Compound & Symmetry & Case & Functional & Remark & Result \\
\hline
L21 NbCo$_2$Sn & - & - & LDA & - & electronic DOS in a window of about ±0.2 eV centered on the Fermi energy 1.219 states/eV per atom; avg. Fermi velocity v$_F$ 1.698 10⁵ m/s; spin polarization near the Fermi level -56.18 %; highest spin moment of any atom 0.652 μ_B \\
tetragonal AgCo$_3$Al$_4$ & P4/mmm, #123 & - & vdW-DF3-opt1 & - & electronic DOS in a window of about ±0.2 eV centered on the Fermi energy 0.482 states/eV per atom \\
rhombohedral Ga$_2$Se$_3$ & R-3, #148 & - & HSE & - & electronic DOS in a window of about ±0.2 eV centered on the Fermi energy 0.057 states/eV per atom \\
orthorhombic Ti$_3$V$_2$Hf$_3$ & Immm, #71 & at p = 12 GPa & r²SCAN & - & electronic DOS in a window of about ±0.2 eV centered on the Fermi energy 1.586 states/eV per atom \\
monoclinic Ti$_2$PtSe$_6$ & C2/m, #12 & - & r²SCAN & - & electronic DOS in a window of about ±0.2 eV centered on the Fermi energy 0.095 states/eV per atom \\
trigonal ZnSbAs & P3m1, #156 & - & LAK & - & electronic DOS in a window of about ±0.2 eV centered on the Fermi energy 0.362 states/eV per atom; avg. Fermi velocity v$_F$ 9.384 10⁵ m/s \\
CdZrCu4 & F-43m & - & GGA-PBEsol & - & electronic DOS in a window of about ±0.2 eV centered on the Fermi energy 0.229 states/eV per atom \\
orthorhombic HfTiV$_2$N$_4$ & Pmm2, #25 & +1.6% strain along the [001] axis, no transverse cell relaxation & GGA-PBEsol & - & electronic DOS in a window of about ±0.2 eV centered on the Fermi energy 0.619 states/eV per atom; E$_{strain}$ 3.747 meV atom⁻¹; σ (uniaxial, tension positive) 7.953 GPa \\
Ba2Zn2As2O & I4/mmm & - & MS-PBEl & - & electronic DOS in a window of about ±0.2 eV centered on the Fermi energy 0.220 states/eV per atom \\
tetragonal Cu$_2$YMnSe$_4$ & I-42m, #121 & - & MS-PBEl & - & electronic DOS in a window of about ±0.2 eV centered on the Fermi energy 0.475 states/eV per atom; spin polarization near the Fermi level 98.40 %; highest spin moment of any atom 4.013 μ_B \\
Fe2IrB3 & R32 & - & HSE & - & electronic DOS in a window of about ±0.2 eV centered on the Fermi energy 0.318 states/eV per atom; VRH shear modulus G 158.0 GPa; Young's modulus (Voigt–Reuss–Hill average) 408.8 GPa; stiffness matrix element C11 458.3 GPa; stiffness matrix element C12 281.3 GPa; stiffness matrix element C13 193.3 GPa \\
cubic NbV$_4$Rh & F-43m, #216 & +3% uniaxial deformation along [001] & HSE & - & electronic DOS in a window of about ±0.2 eV centered on the Fermi energy 0.818 states/eV per atom; E$_{strain}$ 6.342 meV atom⁻¹; σ (uniaxial, tension positive) 4.649 GPa \\
rhombohedral PbCd$_4$SSe$_4$ & R3m, #160 & - & GGA-PBEsol & - & electronic DOS in a window of about ±0.2 eV centered on the Fermi energy 0.088 states/eV per atom \\
L12 TiPd3 & Pm-3m & -1.2% uniaxial strain along [111] & rMS-RPBEl & - & electronic DOS in a window of about ±0.2 eV centered on the Fermi energy 0.408 states/eV per atom; avg. Fermi velocity v$_F$ 2.469 10⁵ m/s; E$_{strain}$ 2.090 meV atom⁻¹; σ (uniaxial, tension positive) -3.761 GPa \\
AlB2-type ZrB2 & P6/mmm & -3% uniaxial strain along [1-100] & HSE & - & electronic DOS in a window of about ±0.2 eV centered on the Fermi energy 0.078 states/eV per atom; E$_{strain}$ 17.76 meV atom⁻¹; σ (uniaxial, tension positive) -18.95 GPa \\
Sn2Se & P63/mmc & - & r²SCAN & doubtful & electronic DOS in a window of about ±0.2 eV centered on the Fermi energy 0.414 states/eV per atom \\